First-principles data

Task: estimate the HSE06 hybrid DFT result for the Nb–H complex (Nb_Hf–Hᵢ) in monoclinic HfO₂ (space group P2₁/c, no. 14) (charge +1, spin 1/2, about C1 symmetry, nucleus: O with 1 H at 1.91 Å, 1 Nb at 2.05 Å and 2 Hf at 2.08 to 2.14 Å, 2.05 Å from the atom with the most spin).
Answer: ¹⁷O Fermi contact term 2.08 MHz, anisotropic ¹⁷O hyperfine coupling constant b (A∥ = a + 2b) -4.33 MHz, oxygen-17 quadrupole coupling constant (QCC) -1.67 MHz, quadrupole asymmetry parameter 0.51, atomic spin population (Voronoi partitioning) 0.035 electrons and spin-up minus spin-down p occupation in the atom's PAW sphere 0.008 electrons